DFT results

At the phonons alone in r²SCAN, at 300 K level, half-Heusler MgPtSb [#216] shows a mean free path of electrons at 300 K in r2SCAN of 10.4 nm.
According to phonons alone in r²SCAN, at 300 K, Rh₄Zn₃Sb [#139] has a mean free path of electrons at 300 K in r2SCAN of 48.8 nm.
According to phonons alone in r²SCAN, at 300 K, V₃WAl₂C₂ [#156] has a mean free path of electrons at 300 K in r2SCAN of 6.9 nm.
According to phonons alone in r²SCAN, at 300 K, Li₂Ni₃Zn₄ [#164] has a mean free path of electrons at 300 K in r2SCAN of 11.9 nm.